Computed values

| crystal | symmetry | system | theory | result |
|---|---|---|---|---|
| Ge2S5Sc2 | - | atomically thin sheet | GGA-PBEsol | lattice parameter a 3.729 Å; geometric thickness (center to center of the outermost atoms) 12.03 Å |
| GaSb2Sc | R-3m, no. 166 | Zn on the Ga site, 25% Zn | GGA-PBEsol | lattice parameter a 3.840 Å; ⟨dNN⟩ (dopant site, 6-fold coordination) 2.823 Å; relative change in mean atomic volume -1.009 % |